According to HSE, the N_Si–Va_Si center in diamond cubic Si (charge 0, spin 1/2, about Cs symmetry, nucleus: Si with 4 Si at 2.35 to 2.36 Å, 5.88 Å from the atom with the most spin) (remark: the isotropic part lacks core polarization) has a Fermi-contact hyperfine coupling a for silicon-29 of -12.0 MHz and a ²⁹Si anisotropic HFCC A_aniso (A∥ = A_iso + 2A_aniso) of -1.74 MHz.